First-principles data

| Formula | Space group | Case | Functional | Remark | Result |
|---|---|---|---|---|---|
| Sc2MnTeO8 | Cmmm, No. 65 | nonmagnetic calculation | GGA-PBEsol | - | k at 193 nm 1.562 |
| As2S3 | Pnma | on the lattice of As2Se3 | rev-vdW-DF2 | - | electron band mass 0.33 m0 |
| Ta6Sn2As | P-62m | - | PET-MAD-S 1.6 (machine-learned potential) | - | lowest optical phonon frequency at Γ (imaginary shown as negative) 73.26 1/cm |
| Mg3Al2Se6 | R3, No. 146 | - | GGA-PBEsol | - | ε(0) 8 |
| Ta2VMn3 | P63/mmc, No. 194 | - | r²SCAN | doubtful | volume per atom 14 Å³/atom |
| Cu2TlBSe4 | Ama2, No. 40 | - | r²SCAN | - | volumetric mass density 6.459 g/cm^3; mean nearest-neighbour (NN) spacing 2.241 Å; a 7.779 Å; cell parameter along the b axis 7.909 Å; c 11.00 Å; avg. NN distance at the Tl site (4 neighbors) 2.667 Å |
| CuWO3F2 | P21/m, No. 11 | P = 16 GPa | r²SCAN | - | volume per atom 11 Å³/atom |
| B7NP6 | I-4m2, No. 119 | - | PET-MAD-S 1.6+D3(BJ) (machine-learned potential) | - | volume per atom 11 Å³/atom |
| VP4 | C2/c | - | PBEsol+DMFT | - | largest long-lived d-shell local moment in the paramagnetic state 0.597 μ_B; largest instantaneous d-shell magnetic moment 1.962 μ_B; quasi-particle mass in units of the bare band mass 1.603 |
| RuNiSi | P4/nmm | on the lattice of PtNiSi | WC | - | near-Fermi-level density of states (DOS, window half-width ≈ 0.2 eV) 1.110 states/eV per atom; spin polarization near EF -20.97 %; largest atomic spin magnetic moment 0.690 μ_B |
| SrGeS2O8 | R-3m, No. 166 | - | r²SCAN | - | volume per atom 12 Å³/atom |
| vanadium diselenide | P63mc, No. 186 | - | HSE06+D3(BJ) | doubtful | computed VBM–CBM gap 0.3 eV |
| SrZn7O8 | P3m1 | - | GGA-PBEsol | - | harmonic mean of the directional hole effective masses 0.551 m0 |
| ordered Si0.5Ge0.5 | P-6m2, No. 187 | ε_biax = +1.5% in the (10-10) plane | GGA-PBEsol | - | ΔE vs. the undeformed cell 5.409 meV/atom; average in-plane stress (σxx + σyy)/2 (tensile > 0) 2.651 GPa |
| BaSrAu3Al4As | Pmm2, No. 25 | - | MS-PBEl | - | near-Fermi-level density of states (DOS, window half-width ≈ 0.2 eV) 0.477 states/eV per atom |
| CaPdP | P63/mmc, No. 194 | under biaxial strain of +2% in the (10-10) plane, other dimensions fixed | GGA-PBEsol | - | computed VBM–CBM gap 0.0 eV |
| InAl2B2As5 | C2, No. 5 | Cm ordering, 53% unlike pairs | MACE-MPA-0 (machine-learned potential) | - | energy measured from that of the Cm ordering with an unlike-pair fraction of 37% -27.80 meV/atom |
| LaHfNbO6 | P312, No. 149 | - | r²SCAN | - | C33 152.0 GPa; C44 55.21 GPa; Poisson's ratio νH in the Hill approximation 0.324; polycrystalline longitudinal elastic wave velocity vl 5.791 km/s; isotropic aggregate VS 2.958 km/s; Debye temperature derived from elastic moduli 407.0 K |
| Sn3Se5Te | Cm, No. 8 | same cell size and shape as Mo3Se5Te | rev-vdW-DF2 | - | mean nearest-neighbour (NN) spacing 2.740 Å; avg. NN distance at the Sn site (6 neighbors) 2.881 Å |
| ordered Ti2In0.5Ga0.5 | C2/m, No. 12 | - | SevenNet-0 (machine-learned potential) | doubtful: it relaxed to a cell whose proportions differ from the given one's by over 8%; without LO-TO splitting | top zone-centre optical mode 225 1/cm |
| Mn2IrRh2PtAl2 | P-4m2, No. 115 | P-4m2 ordering, 100% unlike pairs | r²SCAN | - | a 4.276 Å; c 6.055 Å; volumetric mass density 11.36 g/cm^3; mean nearest-neighbour (NN) spacing 2.609 Å |
| TaRuFeIn | F-43m, No. 216 | - | GGA-PBEsol | - | C44 116.9 GPa; Poisson's ratio νH in the Hill approximation 0.296; polycrystalline longitudinal elastic wave velocity vl 5.452 km/s; isotropic aggregate VS 2.933 km/s; Debye temperature derived from elastic moduli 396.9 K |
| In7NAs3Sb3 | R3m, No. 160 | - | GGA-PBEsol | - | near-Fermi-level density of states (DOS, window half-width ≈ 0.4 eV) 0.126 states/eV per atom |
| NbZrW2C4 | P-1, No. 2 | - | HSE | doubtful: it includes the strain energy of another functional's geometry | enthalpy of formation -0.3 eV atom⁻¹ |